First-principles data

We ran DFT-r2SCAN on Al2PtCu in #65 (remark: doubtful) and found that its mean Fermi velocity is 10.95 10⁵ m/s. When RuNbWV in #216 is calculated with OFR2 (remark: doubtful), the mean Fermi velocity is 2.729 10⁵ m/s. When SnCuMg2 in #216 is calculated with DFT-PBEsol (remark: doubtful), the mean Fermi velocity is 9.709 10⁵ m/s. We ran DFT-PBEsol on VPt in Pm-3m (remark: doubtful) and found that its mean Fermi velocity is 3.133 10⁵ m/s and its spin polarisation near the Fermi level is 43.52 %. We ran DFT-HSE06 on MoAl in Fd-3m (remark: doubtful) and found that its mean Fermi velocity is 5.580 10⁵ m/s. We ran DFT-PBEsol on Ti3Au in I4/mmm (remark: doubtful) and found that its mean Fermi velocity is 1.804 10⁵ m/s. When GaAg3 in P-6m2 is calculated with DFT-PBEsol (remark: doubtful), the mean Fermi velocity is 11.05 10⁵ m/s. We ran DFT-PBEsol on CuLa2 in #164 (remark: doubtful) and found that its mean Fermi velocity is 3.689 10⁵ m/s, its Drude plasma energy (mean over directions) is 4.116 eV, its Drude plasma energy (in the basal plane) is 3.817 eV, its resistivity times mean free path, ρλ (mean over directions) is 14.32 10⁻¹⁶ Ω m² and its resistivity times mean free path, ρλ (in the basal plane) is 16.55 10⁻¹⁶ Ω m². When ZnYAgCa in #99 is calculated with DFT-r2SCAN, the mean Fermi velocity is 4.272 10⁵ m/s, the Drude plasma energy (mean over directions) is 3.852 eV, the Drude plasma energy (in the basal plane) is 4.110 eV, the Drude plasma energy (along c) is 3.275 eV, the resistivity times mean free path, ρλ (mean over directions) is 16.30 10⁻¹⁶ Ω m² and the resistivity times mean free path, ρλ (in the basal plane) is 14.70 10⁻¹⁶ Ω m². When InTi in #51 is calculated with LDA (VWN), the mean Fermi velocity is 2.202 10⁵ m/s. When ordered YTe0.5Se0.5 in #160 (ε = +1.5% along [11-20], all other strain components zero) is calculated with r2SCAN+SOC (remark: doubtful), the mean Fermi velocity is 2.807 10⁵ m/s. We ran DFT (LDA) on B2 MgRh and found that its mean Fermi velocity is 5.601 10⁵ m/s. When AgLaMgCa in #99 is calculated with DFT-PBEsol (remark: doubtful), the mean Fermi velocity is 3.355 10⁵ m/s. When Cu3Li in #221 (applied [110]–[001] shear of +1.2%) is calculated with DFT-PBEsol (remark: doubtful), the mean Fermi velocity is 7.469 10⁵ m/s. When trigonal BaSi2 in #164 (under an applied pressure of 2 GPa) is calculated with TM (remark: doubtful), the mean Fermi velocity is 5.834 10⁵ m/s. When beta-ZrSi (under biaxial strain of +3% in the (010) plane, other dimensions fixed) is calculated with DFT-r2SCAN (remark: doubtful), the mean Fermi velocity is 4.191 10⁵ m/s.